Simulation summary

At the r²SCAN level, a Ti dopant on an Al site in rhombohedral LaAlO$_3$ (charge +1, atom: O with 1 Al at 1.91 Å, 1 Ti at 1.94 Å and 4 La at 2.53 to 2.94 Å, 1.9 Å from the defect) shows a ground-state partial charge on oxygen from Bader analysis of -1.41 e and a Δq$_{Bader}$(O) relative to the pristine bulk of 0.14 e.
According to PBEsol on HSE06 geometries, Ag on Zn's site next to F on O's site in wurtzite ZnO (P63mc) (charge +1, spin 1/2, about Cs symmetry, nucleus: O with 3 Zn at 1.94 to 1.99 Å and 1 Ag at 2.05 Å, 2.05 Å from the atom with the most spin, mean of 2 alike) has an isotropic part of the ¹⁷O hyperfine tensor of -8.61 MHz, an anisotropic ¹⁷O hyperfine coupling constant b (A∥ = a + 2b) of -19.9 MHz, a ¹⁷O C$_Q$ of -1.67 MHz and a Voronoi spin population of the atom of 0.124 electrons.
At the HSE06-D3(BJ)//r²SCAN+rVV10 level, the reaction N-H* + B(OEt)3 → N-B(OEt)2* + EtOH (first ligand exchange) on β-Si$_3$N$_4$(0001) (NH$_2$: 6.0/nm², NH: 6.0/nm²) (computational cell spanning 1.50 nm^2) (remark: r2SCAN+rVV10 missed its lab check on barriers) shows an activation energy from the adsorbed state of 1.31 eV, a transition-state energy relative to the separated reactants of 0.53 eV, a reverse activation energy relative to the adsorbed products of 0.97 eV and an overall E$_a$ (max. rise from any state to a later state, incl. desorption) of 1.31 eV.
According to r²SCAN, In-segregated Cu(001)/TiN(001) coincidence interface (one impurity atom per 0.83 nm², near-coincidence match of 13:9 surface cells, in-plane rotation 33.7°, misfit accommodated by straining TiN 1.5% and 1.5%) (remark: this method missed its lab check; an idealized interface, with no sites tried inside the TiN) has a Rice-Wang change in work of separation per solute atom, solute on the Cu fracture surface (negative if embrittling) of -0.61 eV and a W$_{sep}$(segregated) − W$_{sep}$(clean), solute on the Cu free surface of -0.12 J m⁻².
At the HSE06 level, the Al_Ga substitutional defect near the Al$_2$O$_3$/GaN(0001) interface (6.1 Å deep in GaN from interface 1, the Ga-polar (0001) face of GaN in contact with Al$_2$O$_3$, 4-fold N coordinated) (remark: one site in one model) shows a total spin magnetization in charge state 0 of 0.00 Bohr magnetons, a minimum bond length at the Al atom (Al–N bond), charge state 0 of 1.895 Å and an IAO-based partial atomic charge on Al at total charge 0 of 1.09 e.
At the optB86b-vdW on r²SCAN geometries level, interstitial Sn ($\mathrm{Sn_{i}}$) diffusion in TaN (P$\bar{6}$m2, No. 187) (remark: not checked against measurements) shows an energy of the true interstitial relative to the lowest-energy configuration, in which it occupies a host site of 1.92 eV.
According to HSE06 ΔSCF on r²SCAN+rVV10 geometries, a C atom (bonded to 4 C) of intact adsorbed tBuCOOH on hydroxylated monoclinic ZrO2(-111), with 4.5 bridging OH per nm² (coverage 0.75 per nm²) (remark: not checked against measurements; at best metastable, as a reacted form is lower) has a core-level C 1s binding-energy shift (relative to C bonded to 4 C in gaseous tBuCOOH) of -0.66 eV.
According to r²SCAN, the B interstitial at the (211) twin boundary of C11b-type MoSi$_2$ (area per solute atom of 0.85 nm²) (remark: not checked against measurements) has a Rice-Wang strengthening energy per solute atom (positive = strengthening, negative = embrittling), solute left at its as-cleaved site of -0.02 eV, a change in ideal work of separation per area, solute remaining where cleavage leaves it of 0.00 J m⁻² and a ΔE$_{seg}$,FS of an interstitial solute from bulk MoSi$_2$, no solute repositioning after cleavage (negative if bound) of -1.23 eV.